DFT (PBE) predicts that rhombohedral LaCu₂Si (R3̄m) has an E_f of -0.4 eV/atom.
DFT (PBE) predicts that monoclinic ordered Hf₀.₅Zr₀.₅SiO₄ (P2) has an E_f of -2.8 eV/atom.
SevenNet-0 (machine-learned potential) gives trigonal NiCuSn₂ (P3̄m1) an average volume per atom of 18 Å^3/atom.
r2SCAN meta-GGA gives trigonal CsAu₃Se₂ (P3̄m1) (remark: without LO-TO splitting) a highest phonon wavenumber at q = 0 (without LO–TO splitting) of 239 cm⁻¹.